First-principles data

formula, space group, system, theory, remark, result
loss of the allyl radical from gaseous Al(C3H5), -, -, r2SCAN-D4//ωB97X-D3(BJ), not checked against measurements, "bond strength (BDE, 0 K) 2.56 eV"
α-PbO₂ form of TiO₂ co-doped on the Ti sublattice with 2 Sc and 1 W per 8 formula units, -, "relaxed to zero stress, lowest-energy configuration sampled, SG P1", HSE06 on r2SCAN+rVV10 geometries, not checked against measurements; the α-PbO2-type cell's phonons weren't tested, calculated band gap Eg 4.18 eV
gas-phase reaction S(NMe2)2 → S(NMe2) + NMe2, -, -, CCSD(T)//PBE0-D3(BJ), not checked against measurements, "bond dissociation enthalpy, ΔH_298 207.5 kJ mol⁻¹"
Si2N2O, Cmc21, "vacancy of O next to a vacancy of O, charge +1, spin 1/2, about Cs symmetry, nucleus: N with 3 Si at 1.69 to 1.75 Å, 1.69 Å from the atom with the most spin, mean of 2 alike", HSE06, this charge is never the stable one, ¹⁴N principal hyperfine coupling constant (smallest in magnitude) 9.06 MHz; nitrogen-14 hyperfine interaction tensor eigenvalue with the middle absolute value 9.27 MHz; principal ¹⁴N hyperfine coupling constant of largest magnitude 17.5 MHz; core-polarization correction to the ¹⁴N Fermi-contact hyperfine coupling -2.54 MHz
the reaction CH3CH(CH3)NCH2* → CH3CH(CH3)NCH* + H* on Al/Co-terminated CoAl(110), -, -, optB88-vdW//rev-vdW-DF2, not checked against measurements, reaction energy for separately adsorbed reactants and products -0.55 eV
bare Cu(111), -, "reaction [C4H9O3P]H* + Hf(OtBu)4 → [C4H9O3P]Hf(OtBu)3* + tBuOH (Hf(OtBu)4 = tetrakis(tert-butoxo)hafnium) at a full inhibitor layer of butylphosphonic acid (bound by BuPO3H2 → PC4H10O3* + ½ H2; 5.4 per nm²), less one molecule per cell,, 1.48 nm² cell, gas at 10 Pa", transition-state theory on r2SCAN+rVV10, not checked against measurements; a higher saddle may lie on the way; an unconfirmed saddle; the reference layer relaxed to a lower form; with estimated vibrations, "Ea(from adsorbed state, 250 °C) in the Arrhenius rate law 2.85 eV; log10 of the prefactor of the reaction from the adsorbed state in s⁻¹ at 250 °C 12.7; log10[k(250 °C)/s⁻¹] for the adsorbed precursor state reacting -14.8; log10 of the probability of reaction per gas-surface collision at 250 °C -29.3"
oxygen vacancy in 2:1:2 amorphous In-Ga-Zn oxide (In:Ga:Zn cation ratio), -, "EF at CBM, ½O₂ as reference state, 161-atom structure no. 7", HSE06, a learned potential made the glass; not checked against measurements, "defect formation energy at the lowest-energy site, q = 0 2.12 eV"
"AlN (wurtzite), Mg content 16.7% and Ta content 8.33% of cation sites", -, "biaxially strained (0%) (0001) film, single Al₃₆Mg₈Ta₄N₄₈ SQS, coherent polarization reversal through the layered hexagonal phase", PBEsol, not checked against measurements, "ferroelectric switching barrier 282.6 meV per formula unit; end-point energy difference of the switching path (final minus initial) at fixed dopant arrangement 6.4 meV per formula unit; c-axis spontaneous polarization, half the polarization change on switching 126.1 μC cm⁻²"